## monoclinic HfO2 in P21/c, C on O's site next to Zr on Hf's site, charge +3, spin 1/2, on the O site with 3 Hf at a mean 2.08 Å, about C1 symmetry, nucleus: O with 4 Hf at 2.12 to 2.28 Å, 2.52 Å from the atom with the most spin
r²SCAN on HSE06 geometries results
quadrupole coupling eQVzz/h of ¹⁷O: -1.03 MHz
net spin on the atom (in its Voronoi cell): 0.026 electrons

## single K atom on freestanding monolayer 1H-MoSe<sub>2</sub> with one Mo and three adjacent Se atoms removed from the upper face
r²SCAN+rVV10 results
remark: not checked against measurements
barrier to pass through the sheet from where it lands (from above): 2.58 eV
barrier to pass through the sheet from where it lands (from below): 2.56 eV

## OH/H-terminated Ge(100)-(2×1) (one of each per dimer, all OH on one side of the row), etch step (*Ge)2(*GeH)Ge(OH) + HF(g) + H2O(g) → (*Ge)(*GeH)GeF(OH) + *GeH + H2O(g) (HF breaking the Ge-Ge back bond, with H2O as the proton's relay), at the Ge coordinated before reaction to one O (1.80 Å) and three Ge (2.44, 2.45, 2.52 Å), the 2.44 Å bond breaking, 1.28 nm² cell
transition-state theory on r²SCAN+rVV10 results
remark: this method missed its lab check on barriers; a higher saddle may lie on the way
log10 of the rate constant of crossing the barrier in s⁻¹ (from the adsorbed state, 25 °C): -20.5
log10 of the rate constant of crossing the barrier in s⁻¹ (from the adsorbed state, 250 °C): -6.3
log10 of the rate constant of crossing the barrier in s⁻¹ (from the adsorbed state, 600 °C): 1.4

## GaAlAs<sub>2</sub> in the P-4m2 structure with 12.5% Cd occupancy of the Ga sublattice (1.4×10²¹ cm⁻³), ordered alloy, neutral dopants in a periodic supercell, undoped r2SCAN lattice parameters, without SOC
LAK on r²SCAN geometries results
remark: not checked against measurements
Fermi level below the valence band edge: 0.238 eV
Fermi level below the conduction band edge: 2.042 eV

## the reaction Si3H8* → SiH3SiHSiH3* + H* on Sc/Si-terminated ScSi(010) (axes c < a < b)
r²SCAN+rVV10//rev-vdW-DF2 results
remark: not checked against measurements
reaction energy (each species adsorbed separately): -0.12 eV

## manganese on Si sites in the B20 CoSi(001) / Ti-terminated TiN(111) coincidence interface, Γ = 1/1.15 atoms/nm², 6:15 interface supercell, twisted by 0°, TiN lattice strained 1.5% and -2.4%
RPBE results
remark: the same calculation in r2SCAN missed its lab check; an idealized interface, with no sites tried inside the TiN; the interface was relaxed in a higher electronic state; the conductor would break within itself first
Rice-Wang change in the work of separation per solute atom (negative if embrittling) (solute on the TiN fracture surface): 1.96 eV

## dissociation of adsorbed CH<sub>3</sub>OH to adsorbed CH<sub>3</sub>O and H on Ru(0001) with 2.5 preadsorbed acetylacetonate ligands per nm², 1.59 nm² cell, acac: acetylacetonate
harmonic transition-state theory on rev-vdW-DF2 results
remark: this method missed its lab check on clean surfaces' barriers
log10 of the forward rate constant in s⁻¹ (200 °C): 9.4
log10 of the forward rate constant in s⁻¹ (300 °C): 10.1
log10 of the forward rate constant in s⁻¹ (400 °C): 10.7
log10 of the backward rate constant in s⁻¹ (300 °C, per site at unit coverages): 5.0

## Ga at the coincidence interface of Cu(111) with N-terminated WC-type TaN(0001), substituting for Cu 0.8 Å from the interface plane, one solute atom per 0.66 nm², matched at 4:3 surface cells, rotated by 30°, TaN strained by -0.6% and -0.6%
DFT (r2SCAN) results
remark: not checked against measurements; an idealized interface, with no sites tried inside the TaN
segregation energy from a substitutional site in bulk Cu (negative if bound): 0.16 eV

## Si<sub>4</sub>O<sub>5</sub>N<sub>2</sub>-on-silicon system with (001) substrate orientation, Si atom (bonded to 3 O at 1.62 to 1.68 Å and 1 N at 1.75 Å; 4.4 Å from the defect's centre; 2.8 Å into the amorphous Si4O5N2 from the other interface) at interstitial H (charge +1; 4.9 Å into the amorphous Si4O5N2 from the interface) in a stack
PBEsol ΔSCF on HSE06 geometries results
remark: atoms' shifts narrowly missed their lab check; one small model of the interface; the frozen core made Si's shifts 12% too large in test molecules
core-level Si 2p binding-energy shift (relative to the same atom without the defect): 0.39 eV
initial-state part of the Si 2p shift (relative to the same atom without the defect): 0.39 eV
final-state (screening) part of the Si 2p shift (relative to the same atom without the defect): 0.00 eV

## freestanding (101)-oriented ZrO<sub>2</sub> thin film 8 cation layers thick, cut from the ferroelectric orthorhombic Pca2_1 phase, polar axis: c, surface substitution: O by NH, 3 per face, cell area: 37 Å²
r²SCAN on r²SCAN+rVV10 geometries results
remark: not checked against measurements; it may have no barrier to the lower form; sensitive to the arrangement of H; only metastable
vacuum level at the polarization's positive face minus that at its negative face: -1.55 eV

## GaN, Zn<sub>Ga</sub>-Zn<sub>Ga</sub>, charge -1, spin 1/2, about Cs symmetry, nucleus: Ga with 4 N at 1.93 to 1.96 Å, 4.91 Å from the atom with the most spin, mean of 2 alike
PBEsol on HSE06 geometries results
quadrupole coupling eQVzz/h of ⁶⁹Ga: -6.01 MHz
net spin on the atom (in its Voronoi cell): 0.004 electrons

## rhombohedral perovskite LaAlO<sub>3</sub>, Li<sub>La</sub> defect
DFT (r2SCAN) results
distance from the Li atom to its nearest neighbour, O (charge 0): 2.11 Å
displacement of the Li atom from the lattice site (charge 0): 0.52 Å
distance from the Li atom to its nearest neighbour, O (charge -1): 2.10 Å
displacement of the Li atom from the lattice site (charge -1): 0.77 Å
distance from the Li atom to its nearest neighbour, O (charge -2): 2.15 Å
displacement of the Li atom from the lattice site (charge -2): 0.56 Å

## transition state for gas-phase ligand exchange between WH<sub>3</sub>Cl<sub>2</sub> and AlH<sub>3</sub> to give WH<sub>4</sub>Cl and AlH<sub>2</sub>Cl, doublet (S = 1/2) path, step 1 of 2
ωB97X-D3(BJ) results
Al-Cl distance (bond that the reaction forms): 2.11 Å
Al-Cl Mayer bond order (bond that the reaction forms): 1.15

## SiCl<sub>4</sub>* dissociation to SiCl<sub>3</sub>* and Cl* on N(CH<sub>3</sub>)<sub>2</sub>-precovered (3.7 nm⁻²), Si-terminated C54-TiSi<sub>2</sub>(111), A = 1.36 nm²
harmonic transition-state theory on RPBE//rev-vdW-DF2 results
remark: the barrier may be too high, as the path starts above the reactants' lowest state; may be too fast, as any rise to the separated fragments isn't counted
log10 of the reaction probability per collision from the gas (300 °C, if the layer doesn't block it): -23.7

## bulk PbF2 in Fm-3m, etch reaction PbF2(s) + 2 PMe3(g) → PbF2(PMe3)2(g)
HSE06-D3(BJ)//r²SCAN+rVV10 results
remark: only r2SCAN+rVV10 has a lab check's verdict
overall reaction energy per atom removed: 0.89 eV

## α-cristobalite SiO<sub>2</sub>(101) with a single-silanol density of 4.9 nm⁻², reaction Si-O-H* + ZrCl4 → Si-O-ZrCl3* + HCl (next cycle's ligand exchange; following O-H* + SiCl4 → O-SiCl3* + HCl and then O-SiCl3* + H2O → O-SiCl2(OH)* + HCl and then O-SiCl2(OH)* + H2O → O-SiCl(OH)2* + HCl and then O-SiCl(OH)2* + H2O → O-Si(OH)3* + HCl; the grafted Si is bonded to one O of the surface), simulation cell of area 1.63 nm²
RPBE//r²SCAN+rVV10 results
remark: r2SCAN+rVV10 missed its lab check on barriers
activation barrier (from the adsorbed state): 0.50 eV
transition-state energy (relative to the separated reactants): 0.51 eV
reverse barrier (from the adsorbed products): 0.23 eV
overall barrier (largest rise from any state to a later one, desorption included): 0.51 eV

## hydrogen-terminated silicon (110) surface (one H per topmost atom) after uptake of 3.2 HF per square nanometer, recoil ejection of SiF3 from the surface, single 5.712 eV recoil event, entire SiF<sub>3</sub> fragment knocked perpendicularly away from the surface, initially held by 1 Si–Si bond with its Si atom 0.97 Å lower than the highest atom, lateral cell area 1.25 nm², 0 K
r²SCAN molecular dynamics results
greatest force pulling the SiF3 back: 2.28 eV/Å
rise of the SiF3 at the greatest force: 0.91 Å
angle of its flight from the normal (as the SiF3 comes clear): 19 degrees
kinetic energy of its lateral motion (as the SiF3 comes clear): 0.09 eV
kinetic energy of its rotation and vibration (as the SiF3 comes clear): 0.13 eV
kinetic energy of the slab (as the SiF3 comes clear): 0.45 eV

## aqueous cleavage of the Ge-O bond of Ge(GeH3)3-OGeH3 (a cluster model of germanium's native oxide) by acid hydrolysis with H3O⁺, 3 added explicit waters, c(etchant) = 1 mol/L, along the associative path
ωB97M-V/SMD//B3LYP-D4 results
remark: this method missed its lab check; rough, as its top isn't a saddle
gas-phase electronic part of the Gibbs energy barrier at 25 °C: -33.6 kJ/mol
continuum solvation part of the Gibbs energy barrier at 25 °C: -2.6 kJ/mol
zero-point part of the Gibbs energy barrier at 25 °C: 8.2 kJ/mol
thermal enthalpy part of the Gibbs energy barrier at 25 °C: 0.1 kJ/mol
entropic (-TΔS) part of the Gibbs energy barrier at 25 °C: 57.3 kJ/mol

## Ni<sub>2</sub>Al<sub>3</sub> in P-3m1, Sc impurity, chemical potentials bounded by the elemental phases or spontaneous vacancy formation, competing compounds not considered
DFT (r2SCAN) results
remark: this method missed its lab check; may not be converged with the cell's size; this route is in doubt
equilibrium activation energy of diffusion by Ni vacancies, from its most stable site (Ni-rich): 6.74 eV
equilibrium activation energy of diffusion by Ni vacancies, from its most stable site (Al-rich): 2.48 eV

## IrSi in Pnma, Fe<sub>Si</sub> defect
optB86b-vdW on r²SCAN geometries results
remark: not checked against measurements
solution energy (against bulk Fe and bulk Si): 2.52 eV

## amorphous InGaZnO<sub>4</sub> slab bearing 6.9 OH per square nanometer of surface, band of the antisymmetric Zn-O stretch of O bonded to Hf and two Zn (one mode per cell) at the reacting site before the step O-H* + O-HfCl3* → (O)2HfCl2* + HCl (earlier: HfCl4 binds at O-H and loses Cl as HCl), simulation cell of 1.2 nm²
rev-vdW-DF2 results
remark: one small patch, and a learned potential made the glass
mean length of the stretching bonds: 1.972 Å

## acetic acid adsorbed on bare β-Si3N4(10-10), coverage 0.76 per nm², reacted: split into C2H3O2 (on Si) and H (on N), 1 O-H bond opened
RPBE-D3//r²SCAN+rVV10 results
remark: not checked against measurements; other products may be lower
reactive adsorption energy from the gas (negative if exothermic): -4.98 eV

## amorphous multicomponent oxide with In, Ga and Zn cations in a mole ratio of 3:1:1, In atom (bonded to 6 O; 3.77 Å from the defect) at interstitial H (charge -1; as H on metal; nearest metals Zn at 1.7 Å, In at 1.8 Å, Zn at 2.8 Å, Ga at 3.1 Å and In at 3.2 Å)
DFT (r2SCAN) results
remark: such values missed their lab check, which had only other elements; a learned potential made the glass; usually not the lowest form at this charge
quadrupole coupling C_Q of ¹¹⁵In: -124 MHz
field-gradient asymmetry η: 0.76

## amorphous multicomponent oxide with In, Ga and Zn cations in a mole ratio of 1:2:1, O atom (bonded to 1 In, 1 Ga and 1 Zn; 3.87 Å from the defect) at an O vacancy with one H 2.4 Å away (charge -1; as H on metal; the missing O was bonded to 3 Ga; the metals nearest to the vacant site are Ga at 1.4 Å, Zn at 2.0 Å, Ga at 2.3 Å, Zn at 3.0 Å and Ga at 3.2 Å)
LAK on r²SCAN geometries results
remark: such values missed their lab check; a learned potential made the glass; metals trap two of the electrons, and in HSE06 such forms are almost never as stable as charge +1
quadrupole coupling C_Q of ¹⁷O: 5.65 MHz